Simulation summary

crystal  symmetry  system  theory  remark  result
GeSi<sub>5</sub>  P2/m  As<sub>Ge</sub>, 1 out of 4  r2SCAN meta-GGA  doubtful: it includes the strain energy of another functional's geometry  substitution energy 0.45 eV
NaLaZnCd3P4  Pm  -  DFT (PBEsol)  doubtful  mean electron mass 0.23 m_e
anti-Ruddlesden–Popper Bi<sub>2</sub>Ca<sub>4</sub>O(100) slab  -  d<sub>slab</sub> = 4.7 Å  DFT-LDA  doubtful: it includes the strain energy of another functional's geometry  surface energy 0.87 J/m2
PtSSe  P2<sub>1</sub>/m  -  GFN1-xTB (tight binding)  doubtful: it relaxed to a cell whose proportions differ from the given one's by over 8%  density of states within about 0.4 eV of the Fermi level 0.113 states/eV per atom
TaTiCN  R3m  -  r2SCAN meta-GGA  -  density of states within about 0.4 eV of the Fermi level 0.318 states/eV per atom
SnGe2SiO8  Pm  -  DFT (PBE)  -  hole mass (harmonic mean over directions) 1.421 m_e; shear modulus (Hill average) 121.5 GPa; Young's modulus (Hill average) 305.8 GPa; highest zone-centre vibration of the computed cell 813.9 cm⁻¹; Poisson's ratio (Hill average) 0.258; longitudinal speed of sound in a polycrystal 7.998 km/s
ordered Mg<sub>0.875</sub>Zn<sub>0.125</sub>S  Cmmm  Bi<sub>Mg</sub> (site 1 of 4), 1 out of 21  r2SCAN meta-GGA  -  calculated widest gap near the Fermi level 2.371 eV; calculated gap between filled and empty levels 0.000 eV
CuLiClBr(11-20) slab  P3m1  d<sub>slab</sub> = 9.7 Å  WC  -  calculated band gap 1.90 eV